DFT results

Formula, Space group, Method, Result
WIr2, Cmcm, LDA, calculated density 22.11 g/cm3; electronic DOS g(E_F) 0.61 per eV per atom
Pt3ThCa, Cmmm, r2SCAN+rVV10, calculated density 13.34 g/cm3; formation energy ΔE_cp relative to the most competing phases 22 meV atom⁻¹; atomization energy per atom 6.53 eV/atom; electronic DOS g(E_F) 0.31 per eV per atom
Y2Cu5As5, I4/mmm, PBE, calculated density 7.04 g/cm3; formation energy ΔE_cp relative to the most competing phases 30 meV atom⁻¹; atomization energy per atom 3.93 eV/atom; electronic DOS g(E_F) 0.18 per eV per atom
Bi4TlO4Cl7, C2221, r2SCAN, calculated density 6.47 g/cm3; formation energy ΔE_cp relative to the most competing phases 18 meV atom⁻¹; atomization energy per atom 3.24 eV/atom